Computed values

Q: What does r2SCAN+rVV10 give for VS2 [R3m]?
A: The net magnetic moment is 0.32 μB/atom.

Task: estimate the DFT-r2SCAN result for Ir4Co5 [I4/mmm].
Answer: net magnetic moment 1.11 μB/atom

Q: What does DFT-r2SCAN give for Sc₃CoIn₂(110) surface [P4/mmm] (d_slab = 6.7 Å)?
A: The net magnetic moment is 0.06 μB/atom.

Task: estimate the DFT-PBEsol result for L21 TiMn₂Al(110) surface (d_slab = 10.4 Å) (remark: doubtful).
Answer: net magnetic moment 0.84 μB/atom

Task: estimate the WC result for FeNi₅P [P4/mmm].
Answer: net magnetic moment 0.68 μB/atom

Task: estimate the HISS result for the (110) surface of NpS [Fm-3m] (9.6 Å film).
Answer: net magnetic moment 2.10 μB/atom

Task: estimate the SCAN+rVV10 result for CeHg₃ [P6₃/mmc].
Answer: net magnetic moment 0.29 μB/atom

Task: estimate the N12 result for HfTiZr2Co2Si4 [C222].
Answer: net magnetic moment 0.17 μB/atom

Task: estimate the PBEsol+SOC result for FeCo₅ [P4/mmm].
Answer: net magnetic moment 1.74 μB/atom

Task: estimate the DFT-PBEsol result for CoPt₆Ni₅(010) surface [Cmmm] (d_slab = 5.7 Å).
Answer: net magnetic moment 0.65 μB/atom

Q: What does DFT-HSE06 give for V₂Se₃(110) surface [P1̄] (d_slab = 8.0 Å) (remark: not the ground state; doubtful)?
A: The net magnetic moment is 0.70 μB/atom.

Q: What does rMS-RPBEl give for TiGa₃O₆ [R3]?
A: The net magnetic moment is 0.10 μB/atom.

Task: estimate the r2SCAN+rVV10 result for Fe₂P₂O₇(010) surface [P2₁/c] (d_slab = 14.7 Å).
Answer: net magnetic moment 0.73 μB/atom

Task: estimate the HISS result for Mn₃Re₃Cd₂Ge₄ [Cmmm].
Answer: net magnetic moment 0.94 μB/atom

Q: What does vdW-DF give for VNbO₄ [P4̄2₁m]?
A: The net magnetic moment is 0.33 μB/atom.

Task: estimate the DFT-PBEsol result for CrTiSiN(112̄0) surface [R3m] (d_slab = 8.7 Å).
Answer: net magnetic moment 0.06 μB/atom